Computed values

We ran DFT (PBE) on the (11-20) surface of RuCoAl4 (R-3m) (4.1 Å film) and found that its DOS within ~0.2 eV of E_F is 0.594 states/eV per atom.